DFT results

With transition-state theory on RPBE with PBEsol's prefactor, we obtain for a single Co adatom on Cu(100) with Cr in a quarter of its top layer (remark: not checked against measurements; the search for paths was incomplete; the added element's arrangement is assumed) a per-path rate constant for hopping in the lowest-barrier direction at 25 °C of 310 s⁻¹, a per-path rate constant for hopping in the lowest-barrier direction at 100 °C of 33000 s⁻¹, a per-path rate constant for hopping in the lowest-barrier direction at 250 °C of 6.7e+06 s⁻¹ and a per-path rate constant for hopping in the lowest-barrier direction at 400 °C of 1.3e+08 s⁻¹.